{"formula": "Bi2CdSr2", "sg": "Cmc2_1, #36", "xc": "r²SCAN", "calculated minimum vertical band gap [eV]": 0.400}